tetragonal SrIF (strontium fluoride iodide) [P4/nmm, No. 129] / r2SCAN+rVV10 / shear elastic modulus: 17 GPa / elastic modulus: 41 GPa
Mn3CoP3 [Pnma] / r2SCAN+rVV10 / ΔHf: -0.56 eV atom⁻¹